Calculated properties

Within HSE06-D3(BJ)//r²SCAN+rVV10, the reaction Ti(NMe2)3* → Ti(NMe2)2* + NMe2* (further dissociation; following Ti(NMe2)4 → Ti(NMe2)3* + NMe2*; the grafted Ti is bonded to three N of the surface) on bare β-Si3N4(0001) (1.50 nm² cell) (remark: not checked against measurements; the saddle may be that of another motion) is found to have a ΔE‡ from the start of the reaction path of 0.65 eV and a reverse barrier of 0.00 eV.
The reaction O-Al(iBu)2* + H → O-Al(iBu)* + isobutane (ligand's removal by a hydrogen atom; following O-H* + Al(iBu)3 → O-Al(iBu)2* + isobutane; the grafted Al is bonded to one O and one OH of the surface) on OH-terminated α-cristobalite SiO2(101) with 4.9 OH nm⁻² as single silanols (1.63 nm² cell) was studied in rev-vdW-DF2//r²SCAN+rVV10 (remark: not checked against measurements; a lower path may exist), where its E(TS) − E(adsorbed reactants) equals 0.54 eV, its E_TS relative to the separated reactants equals 0.43 eV, its activation barrier for the reverse reaction, starting from the adsorbed products equals 1.73 eV and its overall barrier for reaction and desorption, taken as the largest uphill energy difference from any earlier to any later state equals 0.54 eV.
The etch step (*Si)GeBr3 + Br(g) → *Si• + GeBr4(g) (Br• breaking the last Ge-Si back bond, from the Ge side) on Si(111), with one H on each top Si atom (1.15 nm² cell) was studied in HSE06-D3(BJ)//r²SCAN+rVV10 (remark: this method missed its lab check on barriers; a barrierless path may exist; its electronic state is in doubt; semilocal DFT tends to lower or remove radicals' barriers), where its forward activation barrier starting from the adsorbed reactant equals 0.70 eV, its reverse activation barrier relative to the adsorbed products equals 1.12 eV and its effective barrier including desorption, defined as the largest rise from any state to a later state equals 0.70 eV.
The reaction Se-Se + HBr → Se-Br + H-Se of one molecule with one Se-Se bond in a-GeSe2 (at one 2.34 Å bond picked for a low transition state and for a low product, with the attacked Se bonded to 1 Se and 1 Ge, and the leaving Se to 1 Se and 1 Ge at an angle of 101° to the bond) was studied in r²SCAN on r²SCAN+rVV10 geometries (remark: barely checked against measurements; a learned potential made the glass; other bonds change too; probably about 0.2 eV too low, to judge by coupled cluster on molecules; the highest of 2 saddles), where its reaction barrier measured from the molecule's most stable state beside the bond equals 1.13 eV.